First-principles data

amorphous SiO2 surface with an OH density of 4.1 nm⁻², reaction O-H* + Si(NCO)4 → O-Si(NCO)3* + HNCO at a full inhibitor layer of (dimethylamino)trimethylsilane (bound by SiMe3(NMe2) + H* → SiC3H9* + C2H7N; 2.8 per nm²), 1.45 nm² supercell
functional: r²SCAN+rVV10
remark: one patch of a glass that a learned potential made; the slab has a lower form
Bader charge on the reacting O atom in the transition state: -1.58 e
Bader charge on the reacting H atom in the transition state: 0.59 e
Bader charge on the reacting Si atom in the transition state: 3.29 e
Bader charge on the reacting N atom in the transition state: -1.61 e